| formula | case | theory | remark | result |
|---|---|---|---|---|
| a free-standing (011) film of 8 cation layers cut from polar orthorhombic (Pca21) HfO2 | polar axis c, with 2 H2O taken up on each face per 37 Å² cell | one-shot HSE06 on r2SCAN+rVV10 orbitals and geometries | not checked against measurements; sensitive to the arrangement of H; the k-mesh can miss a band edge | electron affinity (from the bulk band edge, polarization's positive face) -0.83 eV; electron affinity (from the bulk band edge, polarization's negative face) 1.61 eV |
| Pca2_1 ZrO2 (010) slab in vacuum (4 cation layers) | c-axis polarization, 2 H2O added to each side of the slab, in-plane cell area 27 Å² | HSE06 on r2SCAN+rVV10 geometries | not checked against measurements; it may have no barrier to the lower form; sensitive to the arrangement of H; only metastable; the k-mesh can miss a band edge | electron affinity (from the bulk band edge, mean of both faces) 2.50 eV |
| a free-standing (112) film of 6 cation layers cut from anatase (I41/amd) TiO2 | with 3 H2O taken up on each face per 29 Å² cell | HSE06 on r2SCAN+rVV10 geometries | not checked against measurements; some molecules are loosely bound and turn easily; sensitive to the arrangement of H; the k-mesh can miss a band edge | electron affinity (from the bulk band edge, mean of both faces) 4.16 eV |
| freestanding (10-10)-oriented film of wurtzite AlN (P63mc, 6 cation layers thick) | clean film held at +2% biaxial lattice strain | r2SCAN+rVV10 | not checked against measurements; the k-mesh can miss a band edge | electron affinity (from the bulk band edge, mean of both faces) 1.69 eV |
| a free-standing (010) film of 6 cation layers cut from polar orthorhombic (Pca21) Hf0.5Zr0.5O2 | polar axis c, Hf and Zr in alternate planes, at +1.5% biaxial strain, bare | HSE06 on r2SCAN+rVV10 geometries | not checked against measurements; it may have no barrier to the lower form; only metastable; the k-mesh can miss a band edge | electron affinity (from the bulk band edge, mean of both faces) 2.95 eV |
| unsupported 5-cation-layer slab model of the (111) surface of cubic fluorite CeO2 (Fm-3m) | clean surface | one-shot HSE06 on r2SCAN+rVV10 orbitals and geometries | not checked against measurements; one-shot gaps come out too wide in this compound; the k-mesh can miss a band edge | electron affinity (mean of both faces) 2.74 eV; computed band gap (counting any surface states) 4.41 eV |
| free-standing (01-12)-cut membrane of corundum-structured Al2O3 (R-3c) comprising 7 cationic layers | indices in the a, b, c = 4.8, 4.8, 13.0 Å setting, adsorbate-free | r2SCAN+rVV10 | not checked against measurements; the k-mesh can miss a band edge | electron affinity (from the bulk band edge, face with the higher vacuum level) 2.00 eV; electron affinity (from the bulk band edge, face with the lower vacuum level) 0.12 eV |
| free-standing GeO2 in the rutile structure (P42/mnm, (110) slab, thickness = 4 cation layers) | clean film held at -2% biaxial lattice strain | r2SCAN+rVV10 | not checked against measurements; the k-mesh can miss a band edge | electron affinity (from the bulk band edge, mean of both faces) 5.78 eV |
| freestanding (10-10)-oriented film of wurtzite ZnO (P63mc, 6 cation layers thick) | (2×1) cell, 2 HCl(ads)/34 Å² on each side | r2SCAN+rVV10 | not checked against measurements; sensitive to the arrangement of H; the k-mesh can miss a band edge | electron affinity (from the bulk band edge, mean of both faces) 6.44 eV |